Computed values

In the lab, NaCl (Fm-3m) shows an ionisation energy of 8.54 eV (photoelectric threshold). PBE0@PBE gives a sodium chloride(1 1 0) slab (6.0 Å thick) an E_vac − E_VBM of 7.52 eV.
r2SCAN+SOC predicts that the (110) surface of TlBi [F-43m] (14.5 Å film) has a computed energy band gap of 0.00 eV.